Computed values

Task: estimate the GLLB-SC result for Mg2Cd8S6TeSe3 [Pm].
Answer: me* 0.17 m_0

Task: estimate the r²SCAN result for CsB3S5 [P1].
Answer: me* 1.09 m_0

Q: What does AM05 give for Hg3HfSe2Br6 [P21/c] (+3.38% shear strain between [100] and [010])?
A: The me* is 0.48 m_0.

Q: What does r²SCAN give for Ca4Sn2S3O5 [Pm]?
A: The me* is 0.35 m_0.

Task: estimate the GLLB-SC result for PbHgS2 [P3m1] (at a pressure of 2 GPa).
Answer: me* 0.26 m_0

Task: estimate the TASK result for CaPb2Te3 [Immm] (+0.5% [010] uniaxial strain) (remark: doubtful).
Answer: me* 0.18 m_0

Q: What does rVV10 give for C18H4Br4N4S4 [P-1] (at a pressure of 2 GPa) (remark: doubtful)?
A: The me* is 0.89 m_0.

Experiment gives SiO2 (amorphous) an electron mass of 0.5 m_e (film, tunnelling effective mass, thermally grown thin oxide, Fowler-Nordheim tunnelling).
Task: estimate the r²SCAN result for silica (SiO2) [P212121] (under biaxial strain of -1% in the (010) plane).
Answer: me* 0.53 m_0

Q: What does BEEF-vdW give for La2TaN3O [Immm] (remark: doubtful)?
A: The me* is 0.31 m_0.

Q: What does r²SCAN give for Pb4CdS4Te [I4/m] (-0.5% [100] uniaxial strain)?
A: The me* is 0.23 m_0.

Task: estimate the optB88-vdW result for CsGeO6Cl [P312].
Answer: me* 0.65 m_0

Q: What does PBEsol give for MgCd3S4 [R3m]?
A: The me* is 0.15 m_0.

Q: What does r2SCAN+rVV10 give for C7H7NO3Se [P-1]?
A: The me* is 2.72 m_0.

Q: What does PBEsol give for MgPb2ZnS4 [I-4]?
A: The me* is 0.48 m_0.

Task: estimate the rVV10 result for RuN3O3Br [P63mc] (remark: doubtful).
Answer: me* 7.11 m_0

In the lab, TiO2 (anatase, I41/amd) shows an electron mass of 1 m_e (approximate).
Task: estimate the r²SCAN result for baddeleyite titanium dioxide.
Answer: me* 2.14 m_0